Simulation summary

Formula, System, Theory, Remark, Result
reaction Mo((CH3)3CN)2(N(CH3)2)2* → Mo(CH3C(CH2)(CH3)N)((CH3)3CN)(N(CH3)2)2* + H* on Mo(321) precovered with 3.0 N(CH3)2 per nm², simulation cell of 1.67 nm² in the surface plane, optB88-vdW//rev-vdW-DF2, the same calculation in rev-vdW-DF2 missed its lab check on clean surfaces' barriers; the program warned about an electronic state; an adsorbed state may be short-lived, E_a from the adsorbed reactant 0.76 eV
reaction N2H4* → 2 NH2* on Ir(211) precovered with 1.6 (MeCp) per nm², simulation cell of 1.82 nm² in the surface plane, optB88-vdW//rev-vdW-DF2, the same calculation in rev-vdW-DF2 missed its lab check on clean surfaces' barriers, E_a from the adsorbed reactant 0.15 eV; activation energy of the reverse reaction from the separately adsorbed products 2.66 eV
dissociation of adsorbed SiI3CH2CHCH2 into adsorbed SiI2CH2CHCH2 and I on the Co/Si-terminated CoSi2(110) surface, -, optB88-vdW//rev-vdW-DF2, the same calculation in rev-vdW-DF2 missed its lab check, "E_a from the adsorbed reactant 0.64 eV; apparent activation barrier, referenced to the gas-phase reactant -1.19 eV"
the reaction Rh(C2H4)2(acac)* → Rh(C2H4)(acac)* + C2H4* on Rh(211) precovered with 11.2 B per nm², "1.78 nm² cell, acac: acetylacetonate", r²SCAN+rVV10//rev-vdW-DF2, the same calculation in rev-vdW-DF2 missed its lab check on clean surfaces' barriers; DFT didn't follow the whole path; the slab's lower magnetic state isn't used, "E_a from the adsorbed reactant 0.32 eV; apparent activation barrier, referenced to the gas-phase reactant -2.97 eV"
Ta(CH3)3Cl2* → Ta(CH2)(CH3)2Cl2* + H* step on TaSi2(10-12) with Si termination and 13.8 H per nm² preadsorbed, simulation cell of 1.53 nm² in the surface plane, optB88-vdW//rev-vdW-DF2, the same calculation in rev-vdW-DF2 missed its lab check on clean surfaces' barriers; the surface itself rearranges, "E_a from the adsorbed reactant 1.94 eV; apparent activation barrier, referenced to the gas-phase reactant 1.19 eV"
reaction Ru(EtCp)(dmpd)* → Ru(EtCp)* + dmpd* on Ru(10-15) precovered with 1.2 dmpd per nm², "1.69 nm² cell, dmpd: 2,4-dimethylpentadienyl", rev-vdW-DF2, this method missed its lab check on clean surfaces' barriers, "E_a from the adsorbed reactant 0.15 eV; apparent activation barrier, referenced to the gas-phase reactant -2.02 eV"
the reaction Ti(N(CH3)2)4* → Ti(CH3NCH2)(N(CH3)2)3* + H* on Si/Ti-terminated C54-TiSi2(131) (axes a < b < c), -, rev-vdW-DF2, this method missed its lab check, "E_a from the adsorbed reactant 0.91 eV; apparent activation barrier, referenced to the gas-phase reactant -1.93 eV"
CHCCH* → CHC* + CH* on Hf/N-terminated HfN(100), -, optB88-vdW//rev-vdW-DF2, the same calculation in rev-vdW-DF2 missed its lab check; the saddle is mainly another motion than the bond's breaking, E_a from the adsorbed reactant 2.29 eV